{"formula": "Co₅As", "sg": "No. 65", "xc": "LDA", "density of states within about 0.2 eV of the Fermi level [states/eV per atom]": 1.148, "spin polarisation near the Fermi level [%]": -19.89, "largest spin moment on one atom [μB]": 1.302}
{"formula": "NiPtCu₂", "sg": "No. 47", "case": "using the Ru₂PtNi cell parameters", "xc": "vdW-DF-C09", "remark": "doubtful: the average over energy may be far from the value at the Fermi level itself, and can even change the other way", "density of states within about 0.2 eV of the Fermi level [states/eV per atom]": 1.367}
{"formula": "Re3Al2Si4", "sg": "C2", "xc": "TM", "density of states within about 0.2 eV of the Fermi level [states/eV per atom]": 0.290}
{"formula": "Ta2Co", "sg": "I4/mcm", "xc": "rVV10", "density of states within about 0.2 eV of the Fermi level [states/eV per atom]": 0.881}
{"formula": "AuPdSrSi₂", "sg": "No. 119", "case": "+1.2% uniaxial deformation along [110]", "xc": "LDA (VWN)", "density of states within about 0.2 eV of the Fermi level [states/eV per atom]": 0.452}
{"formula": "In₂Rh", "sg": "No. 225", "xc": "LDA", "remark": "doubtful", "density of states within about 0.2 eV of the Fermi level [states/eV per atom]": 0.517}
{"formula": "NiB", "sg": "Cmcm", "case": "+1.5% shear strain between [010] and [100]", "xc": "HSE", "density of states within about 0.2 eV of the Fermi level [states/eV per atom]": 0.190, "mean Fermi velocity [10⁵ m/s]": 6.689, "energy relative to the unstrained cell [meV/atom]": 0.813, "shear stress [GPa]": 2.192}
{"formula": "InLa2Zn3Al4", "sg": "P-4m2", "xc": "LDA", "density of states within about 0.2 eV of the Fermi level [states/eV per atom]": 0.253}